Crystal; Space group; Case; Theory; Result; experiment
Li3VO4 (lithium orthovanadate); I-42m, tetragonal; metal: Li, role: anode; DFT (r2SCAN); "average discharge voltage to a 0.05 V cutoff vs. Li metal 0.67 V; specific capacity for lithium down to 0.05 V 987 mAh/g; relative volume change upon reaction with lithium down to 0.05 V 30 %"; -
ordered Zr1.5Ti0.5S3; C2/m, monoclinic; -; DFT (r2SCAN); "maximum atomic magnetic moment μ_max 0.68 μB; volume magnetization μ0M 0.00 T; magnitude of the spin polarization at the Fermi level 0.0 %; energy advantage of parallel spin alignment over the best alternative arrangement -3 meV per magnetic atom"; -
ordered Na0.5Li2.5P; R-3m, rhombohedral; -; LAK; atomic volume 14 A^3/atom; -
Sn2Ag2Ba; I4/mmm, tetragonal; -; DFT (r2SCAN); net magnetization 0.0 μ_B/atom; -
AlGaRh4Co2; R-3m, rhombohedral; -; DFT (r2SCAN); "density 9.96 g/cm³; formation energy with respect to competing phases 30 meV per atom; energy of cohesion 5.16 eV per atom; D(EF) 1.30 per eV per atom"; -
CrB3O6; P6_3/mmc, hexagonal; bands: r2scan; constrained RPA (on r2SCAN's bands without spin); "U_cRPA (frontier d bands) 5.6 eV; on-site exchange interaction J of the frontier d bands in the constrained random-phase approximation 0.53 eV; cRPA U/W ratio of the frontier d bands 2.62; energy cost of moving an electron between two ions divided by the hopping broadening of its orbitals 3.24"; -
Ba2Pt9B6; P6/mmm; -; DFT (r2SCAN); net magnetization 0.0 μ_B/atom; -
LaHTe; P-6m2; -; r2SCAN+rVV10; net magnetization 0.0 μ_B/atom; -
Sn2Ga4Mn6Mg; P6/mmm, hexagonal; -; DFT (r2SCAN); "density 6.70 g/cm³; formation energy with respect to competing phases 54 meV per atom; energy of cohesion 3.13 eV per atom; D(EF) 0.41 per eV per atom"; -
PbLaCa2N; P4/mmm, tetragonal; -; DFT (PBE); net magnetization 0.0 μ_B/atom; -
LaNI; C2/m, monoclinic; -; r2SCAN+rVV10; "density 5.60 g/cm³; formation energy with respect to competing phases 73 meV per atom; energy of cohesion 5.00 eV per atom"; -
ScLi3Br4Cl2; C2, monoclinic; -; DFT (r2SCAN); atomic volume 24 A^3/atom; -
PbSrCs2I6; P4/mmm, tetragonal; -; HSEsol; calculated E_gap 2.3 eV; -
EuRhSi; P4/nmm; -; DFT (PBE); "density 7.66 g/cm³; formation energy with respect to competing phases -15 meV per atom; energy of cohesion 4.94 eV per atom; D(EF) 0.67 per eV per atom"; -
TlBOF2; Pnma; -; DFT (r2SCAN); calculated E_gap 4.1 eV; -
Cr2O3; Fddd; -; r2SCAN+U; "density 4.87 g/cm³; formation energy with respect to competing phases 83 meV per atom"; Cr2O3 (corundum, R-3c): density 5.21 g/cm³
Ir7TiB; P4/nmm, tetragonal; -; DFT (PBE); atomic volume 14 A^3/atom; -
CrRb3O4; P2_1, monoclinic; element: Cr; PBEsol+U+V (U and V by linear response); largest atomic magnetic moment from PBEsol+U+V 0.77 μB; -
AlTc2Ti; Fm-3m, cubic; -; DFT (r2SCAN); "density 7.83 g/cm³; energy of cohesion 5.61 eV per atom; D(EF) 1.19 per eV per atom"; -
tetragonal zircon BiVO4; I41/amd; element: Li; DFT (r2SCAN); "largest strain induced by full lithium uptake 2.4 %; V_avg for Li intercalation 1.49 V; specific capacity Q at full Li insertion 81 mAh/g"; -
MnCrO4 (manganese chromate); P2/c, monoclinic; -; r2SCANh; net magnetization 0.0 μ_B/atom; Mn0.5Cr0.5O2 (alloy, orthorhombically distorted rutile, CaCl2 type, Pnnm): saturation moment per atom 0.107 μB
Y2CaSe4; P2/m, monoclinic; -; HSEsol; atomic volume 28 A^3/atom; -
PtICl; C2/c, monoclinic; -; r2SCAN+D4; "density 6.75 g/cm³; formation energy with respect to competing phases 48 meV per atom"; -
PtNi2Fe2; P4/m, tetragonal; -; DFT (PBE); heat of formation -0.1 eV per atom; -
HfPbBa2O6; R-3, rhombohedral; -; hybrid DFT (HSE06); atomic volume 15 A^3/atom; -
Mo2CrRbO8; P-3, trigonal; -; r2SCAN+rVV10; atomic volume 16 A^3/atom; -
CoKO2; P4/nmm, tetragonal; -; DFT (PBE); "maximum atomic magnetic moment μ_max 2.39 μB; volume magnetization μ0M 0.00 T; energy advantage of parallel spin alignment over the best alternative arrangement -254 meV per magnetic atom"; -
HgCu2Cl4; I-42m, tetragonal; -; r2SCAN+rVV10; heat of formation -0.7 eV per atom; -
Mn6Pb6O19; R-3m, rhombohedral; -; r2SCAN+U; "maximum atomic magnetic moment μ_max 2.57 μB; volume magnetization μ0M 0.47 T; magnitude of the spin polarization at the Fermi level 100 %; energy advantage of parallel spin alignment over the best alternative arrangement 23.8 meV per magnetic atom"; -
NaCo3S4; P-3m1; -; DFT (r2SCAN); net magnetization 0.0 μ_B/atom; -
Ru2RaO6; Fd-3m, cubic; -; DFT (r2SCAN); "maximum atomic magnetic moment μ_max 1.39 μB; volume magnetization μ0M 0.00 T; energy advantage of parallel spin alignment over the best alternative arrangement -126 meV per magnetic atom"; -
Ba2Na2OTe2; I4/mmm, tetragonal; -; r2SCAN+rVV10; formation energy with respect to competing phases 22 meV per atom; -